* gaseous WCl5(thf), name: pentachloro(tetrahydrofuran)tungsten: ωB97X-D3(BJ) largest Cl-W-O angle 180 degrees